Simulation summary

PBEsol+D3(BJ) run on In3As2Sb (space group Cm) (remark: doubtful: it includes the strain energy of another functional's geometry) finished: ΔE_f = -0.06 eV per atom
PBE+D3(BJ) run on MoReSn2S8 (space group P3m1), +1.5% biaxial strain in the (0001) plane finished: a = 3.444 Å, lattice parameter c = 23.45 Å, density ρ = 5.352 g/cm3, average nearest-neighbour interatomic distance = 2.513 Å, smallest first-neighbour distance of rhenium = 2.431 Å, longest Re–X distance (X = first-shell neighbor) = 2.433 Å
SCAN run on AgF (space group Pm-3m), ε_biax = -2% in the (001) plane (remark: doubtful) finished: DOS within ~0.2 eV of E_F = 0.058 states/eV per atom
DFT-PBE run on WO3 (space group Cmcm), uniaxial strain ∥ [001]: +1.2% finished: E(ε) − E(0) = 2.166 meV atom⁻¹, uniaxial stress σ (positive in tension) = 4.215 GPa